DFT results

r2SCAN+rVV10 run on Ca2Ni3GaSi4 (space group No. 21) finished: density of states within about 0.4 eV of the Fermi energy = 0.380 states/eV per atom
LAK run on thortveitite-type Sc2Ge2O7, Mn_Ge, 1-in-6 replacement finished: total magnetic moment per cell = 3 μ_B, maximum spin magnetic moment on a single atom = 2.675 μ_B
AM05 run on B11 TiAg (space group No. 129), Ni_Ag, 6.25% Ni substitution finished: density of states within about 0.4 eV of the Fermi energy = 0.582 states/eV per atom
PBEsol run on TiMnFePt (space group No. 216) finished: magnetization M = 1.2 Bohr magnetons per atom
HSE06 run on InAl2BAs4 (space group R3m), (11-20) surface, 5.9 Å film finished: E_vac − E_CBM = 4.4 eV
r²SCAN run on Ag2In3Bi (space group No. 42), neutral Bi_In (next to 4 Ag, 3 Bi and 8 In), supercell of 36 atoms finished: average outward movement of the atoms coordinating the defect site = 0.026 Å, greatest distance moved by any host atom = 0.151 Å
PBEsol run on (001) AgAsS surface (space group No. 62), film thickness 14.8 Å finished: work function Φ = 4.7 eV
SevenNet-0 (machine-learned potential) run on CaMg4NbO6 (space group No. 12) finished: bulk modulus B = 147 GPa
HSE06 run on AgGaTe2 (space group No. 122), Sn_Te, 1-in-16 replacement finished: theoretical maximum gap around the Fermi energy = 0.507 eV, theoretical E_LUMO − E_HOMO = 0.507 eV; vs measured: undoped AgGaTe2 (chalcopyrite, I-42d): band gap 1.32 eV (direct)
r²SCAN run on (110) In6P2As3Sb surface (space group No. 10), film thickness 10.3 Å finished: surface energy per unit area = 0.5 J m⁻²
WC run on Mg2SiGeO6 (space group C2/m) (remark: doubtful: it includes the strain energy of another functional's geometry) finished: formation energy from the elements = -2.4 eV/atom
HSEsol run on SrAl2Te4, (100) film, roughly 12 angstroms thick, using the ordered phase's crystallographic axes, outermost tellurium atoms replaced by sulfur finished: IP = 5.8 eV
HSE06 run on (110) Ba2CuZn surface (space group No. 38), film thickness 9.8 Å (remark: doubtful: it includes the strain energy of another functional's geometry) finished: surface energy per unit area = 0.4 J m⁻²
HSE06 run on (010) ordered Cd0.8Hg0.2Te surface (space group No. 8), film thickness 9.2 Å finished: surface energy per unit area = 0.2 J m⁻²
PET-MAD-S 1.6+D3(BJ) (machine-learned potential) run on ordered GaTe0.5Se0.5 (space group No. 10) finished: arithmetic mean of the Voigt and Reuss shear moduli = 17.55 GPa, E_VRH = 43.75 GPa, maximum zone-centre phonon frequency ω_max of the modelled cell = 302.2 1/cm, Poisson's ratio (Voigt–Reuss–Hill average) = 0.246
r²SCAN run on Cu2ZnGeTe4 (space group I-4), Sn substituting for Cu (site 1 of 2), 1 in 10 finished: theoretical E_LUMO − E_HOMO = 0.000 eV
r²SCAN run on LuTaO4 (space group No. 12), N_O (next to 1 Lu and 2 Ta), 1-in-24 replacement (remark: doubtful) finished: theoretical maximum gap around the Fermi energy = 2.463 eV
PBEsol run on wolframite-type MgWO4 (space group P2/c), Ni substituting for Mg, 1 in 8 finished: substitution energy = 4.8 eV
HSE06 run on Si2CGe (space group No. 8) finished: density of states within about 0.4 eV of the Fermi energy = 0.121 states/eV per atom
MACE-MPA-0 (machine-learned potential) run on Ti5Si3O (space group No. 193) finished: bulk modulus B = 173 GPa
PBEsol run on ordered ScIn0.8Ga0.2 (space group No. 123) finished: bulk modulus B = 76 GPa
PBEsol+D3(BJ) run on (100) AgInS2 surface (space group No. 31), film thickness 4.1 Å (remark: doubtful: it includes the strain energy of another functional's geometry) finished: surface energy per unit area = 0.5 J m⁻²
PBEsol run on CaAuAl (space group No. 129) finished: density of states within about 0.2 eV of the Fermi energy = 0.513 states/eV per atom
r²SCAN run on Ni7Sn8 (space group No. 10), neutral V_Ni (site 1 of 5), supercell of 30 atoms finished: density of states within about 0.4 eV of the Fermi energy = 0.404 states/eV per atom